Simulation summary

Task: estimate the r2SCAN result for epsilon-Hf3N2 (at p = 4.5 GPa).
Answer: volume per atom 13.6 Å3/atom